rhombohedral Sb2Te3 (space group R-3m), Sr on Sb's site
functional: DD-RSH-CAM
Sr–Te nearest-neighbour bond length for charge -1: 3.23 Å
Δr(Sr) from the lattice site, q = -1: 0.01 Å